Computed values

With PBE, we obtain for triclinic Li2Mo3S4 (P1) a theoretical band gap of 1.30 eV.
Calculations on rhombohedral KLi2P (R-3m) with HSE06 yield a theoretical band gap of 1.37 eV.
With r2SCAN, we obtain for monoclinic Cl4KTl (P2_1/c) a theoretical band gap of 2.17 eV.
Calculations on monoclinic Au4MgSn5 (Cm) with r2SCAN yield a theoretical band gap of 0.00 eV.
With PBEsol, we obtain for monoclinic Co12Ni5Y2 (Cm) a theoretical band gap of 0.00 eV.
Calculations on triclinic Ge3I8Y8 (P-1) with r2SCAN+rVV10 yield a theoretical band gap of 0.00 eV.
With HSE06, we obtain for orthorhombic strontium disulfate (Pmn2_1) a theoretical band gap of 7.24 eV.
With HSE06, we obtain for trigonal BrGe (P-3m1) a theoretical band gap of 0.89 eV.
Calculations on tetragonal ordered Rb0.5Na0.5CoO2 (I-4) with r2SCAN yield a theoretical band gap of 0.18 eV.
With HSE06, we obtain for orthorhombic AlF6RbTl2 (Immm) a theoretical band gap of 5.80 eV.
With HSEsol, we obtain for tetragonal cesium monoantimonide (P4_1) a theoretical band gap of 1.08 eV. In the lab, CsSb (P212121) shows a band gap of 0.8 eV.
With r2SCAN+rVV10, we obtain for rhombohedral AgI3Tl2 (R-3) a theoretical band gap of 2.61 eV.